{"compound": "zinc-blende InSb", "space_group": "F-43m", "system": "neutral Sb vacancy, 32-atom cell, Sb-rich", "method": "MACE-MPA-0+D3(BJ) (machine-learned potential)", "defect formation energy [eV]": 1.35}
{"compound": "Al4PAs2Sb", "space_group": "P3m1, No. 156", "system": "neutral aluminum vacancy defect (next to 4 As), 32-atom cell, from the pure elements", "method": "MACE-MPA-0 (machine-learned potential)", "defect formation energy [eV]": 3.44}
{"compound": "W2MoN3", "space_group": "P-6m2, No. 187", "system": "neutral interstitial boron atom, under +2% of biaxial strain in the (0001) plane, 24-atom cell, from the pure elements", "method": "LDA", "remark": "doubtful: it includes the strain energy of another functional's geometry", "defect formation energy [eV]": 1.20}
{"compound": "In4Al2PSb5", "space_group": "P3m1, No. 156", "system": "neutral aluminum vacancy defect (next to 3 P and 1 Sb), 36-atom cell, from the pure elements", "method": "revTPSS", "remark": "doubtful: it includes the strain energy of another functional's geometry", "defect formation energy [eV]": 1.88}